Compound, System, Method, Remark, "EB(F 1s) (adsorbate-free surface E_vac = 0, calibrated to one experimental line) [eV]"
clean (-111) face of HfO2 in the monoclinic phase, "F atom (bonded to Cl) of intact adsorbed ClF3, surface coverage 0.76 nm⁻²", HSE06 ΔSCF on r²SCAN+rVV10 geometries, "its lab check passed, but had no case like this; at best metastable, as a reacted form is lower; less sure, as electrons probably drifted into a level that the hole pulls down", 689.53